Simulation summary

Formula	System	Method	Remark	Largest-magnitude change in Mo-C bond length on adsorption (signed) [Å]
Mo(C6H6)2 on Si(100)(2×1) with a single OH and a single H on each dimer, the OH groups aligned on one side of the row	non-dissociative adsorption, θ = 0.85 nm⁻²	r2SCAN+rVV10	the surface is metastable, as it has a lower form	0.041